Task: estimate the rev-vdW-DF2 result for the band of the Si-O stretch of O bonded to Si and Zr (mixed with the Zr-O stretch of O bonded to Si and Zr; one mode per cell) at the reacting site after the step Zr-O-H* + HfCl4 → Zr-O-HfCl3* + HCl (earlier: ZrCl4 binds at O-H and loses Cl as HCl, then H2O replaces the grafted group's Cl with OH, releasing HCl (three times)) on SiO₂(101) (α-cristobalite, 4.9 single silanols/nm²) (computational cell 1.6 nm² in area) (remark: not checked against measurements; the product may have lower forms).
Answer: out-of-plane IR intensity per cell 380 km/mol

Task: estimate the DFT (LDA) result for the polar Pca2₁ phase of ZrO₂ with 6.25 cat.% La and compensating vacancies on 1.56% of O sites (lattice-matched to the polar phase's (001) plane under +3% biaxial strain, own minimum-energy orientation, cation disorder from a single Zr₃₀La₂O₆₃ SQS) (remark: not checked against measurements).
Answer: pseudocubic short-axis length 4.941 angstrom, intermediate pseudocubic lattice constant 5.193 angstrom and longest edge of the pseudocubic cell 5.396 angstrom

Q: What does optB86b-vdW on r2SCAN geometries give for niobium diffusing interstitially in cubic HfC (space group Fm3̄m, No. 225) (remark: not checked against measurements)?
A: The E_m (3D) is 1.30 eV and the solution energy at the highest saddle point, relative to bulk Nb is 11.12 eV.

Q: What does DFT (r2SCAN) give for an H atom (neighbours Ga at 1.61 Å (which has 3 O), Zn at 1.82 Å (3 O); nearest O at 2.80 and 2.80 Å) at an O vacancy holding two H (charge 0; as two H on metals; the missing O was bonded to 1 Ga and 2 Zn; nearest metals Ga at 1.8 Å, Zn at 2.0 Å, Zn at 2.1 Å, Zn at 2.8 Å and Zn at 3.7 Å) in non-crystalline Ga-Zn oxide of metal composition Ga:Zn = 1:1 (remark: such values missed their lab check, which had only other elements; a learned potential made the glass)?
A: The C_Q(²H) is 0.080 MHz and the η (EFG) is 0.20.

Task: estimate the transition-state theory on ωB97M-V//r2SCAN+rVV10 result for the ligand transfer F* + GeCl4 → Cl* + GeFCl3, which hands Cl to a top Sc atom (originally bonded to 5 F) on ScF3(100) at its fivefold site (1.62 nm² cell) (remark: r2SCAN+rVV10 missed its lab check on barriers; the products lie above the transition state).
Answer: log10 of the rate of passing over the activation barrier in s⁻¹ per available site, gas reactant at 1 Torr, 150 °C 2.6, log10 of the rate of passing over the activation barrier in s⁻¹ per available site, gas reactant at 1 Torr, 250 °C 2.2, log10 of the rate of passing over the activation barrier in s⁻¹ per available site, gas reactant at 1 Torr, 350 °C 1.9, lg(k/s⁻¹) at 150 °C, reactant already adsorbed 6.2, lg(k/s⁻¹) at 250 °C, reactant already adsorbed 7.5 and lg(k/s⁻¹) at 350 °C, reactant already adsorbed 8.3

Q: What does DFT (PBEsol) give for the band of the Mo-N stretch of N bonded to C and Mo (mixed with the C-N stretch of N bonded to C and Mo; bend of NH bonded to Mo and Si; one mode per cell) at the reacting site after the step N-H* + Mo(NtBu)2(NMe2)2 → N-Mo(NtBu)2(NMe2)* + HNMe2 on (0001) surface of β-Si₃N₄ bearing 6.0 NH₂ and 6.0 NH per square nanometer (computational cell 1.5 nm² in area) (remark: not checked against measurements; the product may have lower forms)?
A: The out-of-plane IR intensity per cell is 30 km/mol.

Task: estimate the PBEsol on r2SCAN geometries result for an extra Rb atom in porous organosilicate glass (SiCOH) with two methyl groups to three Si (E_F = (E_VBM + E_CBM)/2) (remark: not checked against measurements; the glass is a bond-switching model).
Answer: q of the most stable charge state 1 e

Q: What does optB88-vdW//rev-vdW-DF2 give for the SiH₂I₂* → SiH₂I* + I* step on Co/Si-terminated CoSi(100) carrying 1.3 preadsorbed N,N'-diisopropylacetamidinate (iPr-amd) ligands per nm² (1.56 nm² cell, iPr-amd: N,N'-diisopropylacetamidinate) (remark: the same calculation in rev-vdW-DF2 missed its lab check on clean surfaces' barriers; the clean surface's cell may differ in width)?
A: The transition-state energy relative to that on the clean surface, both referenced to the gas phase is 0.78 eV.

Q: What does DFT (r2SCAN) give for a defect pair of a substitutional magnesium impurity at the aluminum site and a hydrogen interstitial in rhombohedral AlLaO₃ (space group R3̄c, No. 167) (charge state -2)?
A: The average Bader charge of 2 O atoms 1.8 Å from the defect center is -1.47 e, the average Bader charge of 2 O atoms 2.3 Å from the defect center is -1.52 e, the average Bader charge of 2 La atoms 2.5 Å from the defect center is 2.04 e, the average Bader charge of 2 O atoms 2.9 Å from the defect center is -1.51 e, the Al Bader charge (one atom, 3.1 Å from the defect center) is 2.51 e and the Al Bader charge (one atom, 3.2 Å from the defect center) is 2.51 e.

Q: What does DFT (PBEsol) give for C replacing Si at the coincidence-lattice interface between Si-terminated NiSi₂(111) and Ta-terminated TaN(0001) in the WC structure (Γ = 1/0.88 atoms/nm², 7:12 interface supercell, twisted by 10.9°, TaN lattice strained -1% and -1%) (remark: the same calculation in r2SCAN missed its lab check; an idealized interface, with no sites tried inside the TaN; the conductor would break within itself first)?
A: The Δ(2γ_int) per solute atom in the Rice-Wang model, solute on the TaN fracture surface (negative = embrittling) is -0.73 eV.

Task: estimate the RPBE//r2SCAN+rVV10 result for the etch step *AlF2 + *N + HF(g) + H2O(g) → *AlF2-F + *N-H + H2O(g) (HF splitting its H-F bond over AlF2 and N, with H2O as the proton's relay) on AlN(0001) with 3/4 ML F, relative to top-layer Al (simulation box with 1.00 nm² in-plane area) (remark: not checked against measurements; the polar slab has an unscreened field).
Answer: simultaneous adsorption energy of both reactant molecules (below zero when bound) -2.87 eV

Task: estimate the rev-vdW-DF2 result for Rh(CH₂CHCH₂)₂* dissociation to Rh(CH₂CHCH₂)(CH₂CHCH)* + H* at the (100) surface of rhodium (remark: this method missed its lab check).
Answer: activation energy (E_a) relative to the adsorbed reactant state 0.41 eV

Task: estimate the r2SCAN+rVV10 + transition-state theory with a kT/h prefactor result for a regular germanium-germanium bond near the interface of GeO₂ with (001) germanium (structural model 2) (0.0 Å into the Ge from interface 1, total charge 0, reaction: Ge-Ge + H2 → Ge-H + H-Ge) (remark: one path at one site in one model; not checked against measurements).
Answer: lg(k_f/s⁻¹), ZPE-corrected, at 125 °C -13.4, lg(k_f/s⁻¹), ZPE-corrected, at 400 °C -2.4, log10(k_rev/s⁻¹) with zero-point energy correction at 125 °C -6.2 and log10(k_rev/s⁻¹) with zero-point energy correction at 400 °C 1.9

Q: What does hybrid DFT (HSE06) give for Cl on O's site in monoclinic ZrO2 (space group P21/c) (on the O site with 3 Zr neighbours at a mean 2.09 Å, net spin 1 μB at charge 0 and 0 μB at charge -1) (remark: the host also self-traps holes; such values missed their lab check)?
A: The 0 K emission peak width (FWHM) for capture of a VBM hole by the -1 charge state is 0.47 eV.

Task: estimate the r2SCAN with semicore states result for an In atom (bonded to 5 O at 2.07 to 2.19 Å) in amorphous indium gallium zinc oxide with an atomic ratio of In:Ga:Zn = 1:2:1 (quenched sample no. 7, free of defects) (remark: such values missed their lab check, which had only other elements; a learned potential made the glass; the sign means little, as η is near 1).
Answer: ¹¹⁵In quadrupolar coupling constant C_Q 288 MHz

Task: estimate the HSE06 on r2SCAN geometries result for an O atom (bonded to 1 Ga and 2 Zn; 3.16 Å from the defect) at an O vacancy holding one H (charge -1; as H on metal; the missing O was bonded to 2 Ga and 1 Zn; nearest metals Ga at 1.6 Å, Zn at 1.7 Å, Ga at 1.9 Å, Ga at 2.9 Å and Zn at 3.4 Å) in amorphous indium gallium zinc oxide with an atomic ratio of In:Ga:Zn = 1:3:2 (remark: such values missed their lab check; a learned potential made the glass; it may ionize in a larger cell; metals trap two of the electrons, and in HSE06 such forms are almost never as stable as charge +1; the sign means little, as η is near 1).
Answer: C_Q (e²qQ/h) of ¹⁷O 4.35 MHz